Calculated properties

compound; space group; case; functional; result
orthorhombic VNbS₄; Cmmm; under 8 GPa; LDA; near-Fermi-level density of states (DOS, window half-width ≈ 0.2 eV) 0.602 states/eV per atom
trigonal In₂Ga₂Se₃Te; P3m1; -; HSE06@PBE; calculated electronic band gap 0.76 eV